First-principles data

rhombohedral AlH3 (No. 167), pressurized to 4.5 GPa by PET-MAD-S 1.6+D3(BJ) (machine-learned potential) -> lowest Γ-point phonon frequency excluding acoustic modes (imaginary reported as negative) 288.3 cm^-1